DFT-r2SCAN run on WRh2Pt2 (space group C2/m) finished: NN Rh–Rh separation = 2.67 Å, shortest Rh–Pt bond length = 2.70 Å, shortest W–Rh bond length = 2.72 Å
r2SCAN+U shifted to the HSE06 gap run on CrCuF5 (space group C2/c, monoclinic) finished: direct optical absorption onset E_onset at 1 μm⁻¹ = 4.23 eV, theoretical offset of the absorption onset above the band gap = 0.46 eV, direct optical absorption onset E_onset at 10 μm⁻¹ = 4.87 eV, 589 nm absorption coefficient due to k-conserving transitions = 0.00 per μm, theoretical maximum power conversion efficiency of a 0.5 μm thick solar cell from direct absorption = 0.0 %
r2SCAN+rVV10 run on BaAgRhCl6 (space group P312) finished: shortest Rh–Cl bond length = 2.35 Å, shortest Ag–Cl bond length = 2.72 Å, shortest Ba–Cl bond length = 3.06 Å
DFT-r2SCAN run on Mg4TiPd5 (space group P4/mmm) finished: titanium 3d density of states at the Fermi energy per eV per titanium atom = 1.51, palladium 4d density of states at the Fermi energy per eV per palladium atom = 0.15
r2SCAN+rVV10 run on Tl4Se2S (space group Cmcm) finished: formation energy = -0.35 eV atom⁻¹
DFT-r2SCAN run on PdIrZr3 (space group Cmcm, orthorhombic) finished: V/N = 19.1 Å3/atom
DFT-r2SCAN run on MnTiB (space group P-62m, hexagonal) finished: formation energy = -0.58 eV atom⁻¹
DFT-r2SCAN run on Zr2FeRu5B2 (space group P4/mbm) finished: principal component of the electric field gradient at the boron site = 0.13 ×10²¹ V/m², electric field gradient asymmetry η at the boron nucleus = 0.01, B NQCC (absolute value) = 0.128 MHz, frequency of the uppermost B NQR line = 0.064 MHz